First-principles data

Q: What does DFT-r2SCAN give for Fe2NiPt4Cu in P4mm?
A: The absolute value of the nuclear quadrupole coupling constant of copper is 3.58 MHz and the highest nuclear quadrupole resonance frequency of copper is 1.79 MHz.